{"compound": "Ir2Rh2Cu", "space_group": "Cm", "system": "at 5 GPa", "method": "HISS", "density of states within about 0.2 eV of the Fermi energy [states/eV per atom]": 0.697}